| Compound | Symmetry | System | Method | Remark | Result |
|---|---|---|---|---|---|
| hexagonal HfTiAsSb | P6₃mc | - | r2SCAN-L | - | density of electronic states g(E) within roughly 0.4 eV on either side of the Fermi level 0.695 states/eV per atom |
| monoclinic SrMgO₄ | C2 | ε_biax = +1.5% in the (100) plane | MACE-MPA-0 (machine-learned potential) | - | strain energy per atom 2.845 meV atom⁻¹; mean in-plane stress σ∥ (positive = tensile) 2.354 GPa |
| tetragonal Hf₂ZrSiO₈ | P4̄2m | - | DFT-LDA | doubtful: it includes the strain energy of another functional's geometry | ΔEf -3.67 eV atom⁻¹ |
| rhombohedral KBe₂BO₃H₂ | R32 | - | r2SCAN meta-GGA | - | calculated direct band gap 5.612 eV |
| orthorhombic palladium disulfide | Pnnm | - | WC | - | density of electronic states g(E) within roughly 0.2 eV on either side of the Fermi level 0.517 states/eV per atom |
| NaC9H7O7 | P-1 | -1.5% uniaxial strain along [001] | r2SCAN meta-GGA | - | static k value 4.3 |
| hP12-WB2 | P63/mmc | - | HSE06 hybrid DFT | - | second-order elastic constant C33 770.2 GPa; second-order elastic constant C44 251.3 GPa; Poisson's ratio (Hill) 0.210; speed of sound (longitudinal, polycrystalline) 7.366 km s⁻¹; aggregate shear-wave velocity VS 4.462 km s⁻¹; Debye temperature (elastic) 704.3 K |
| monoclinic C₈H₆Te₂ | P2₁/c | - | rVV10 | without LO-TO splitting | ω_max(Γ) 3138 1/cm |
| La3SnN2 | I4/mmm | at 2 GPa | HSE12s | - | density of electronic states g(E) within roughly 0.2 eV on either side of the Fermi level 0.364 states/eV per atom |
| orthorhombic Ta₇W₅ | Cmmm | - | DFT (PBEsol) | - | V/N 16.7 Å^3/atom |
| tetragonal Cs₂Ca₂PAs | P4mm | - | DFT (PBEsol) | without LO-TO splitting | ω_max(Γ) 235 1/cm |
| monoclinic CoNi₂Se₄ | C2/m | - | DFT (PBEsol) | - | V/N 15.6 Å^3/atom |